Computed values

| Compound | Symmetry | Theory | Calculated widest gap near the Fermi level [eV] | Calculated gap between filled and empty levels [eV] |
|---|---|---|---|---|
| Pb₃Cd₅S₆Te₂ | Cm, monoclinic | HSE06 | 1.685 | 1.685 |